According to r2SCAN+rVV10, hexafluoroacetylacetone (enol) adsorbed on Ru (0001), bare (1.01 nm² supercell) has a minimum C(molecule)–Ru(surface) distance of 2.11 Å, a minimum O(molecule)–Ru(surface) distance of 2.04 Å, a largest O-C bond stretch on adsorption of 12 % and a total Bader charge of the adsorbed molecule of -1.09 e.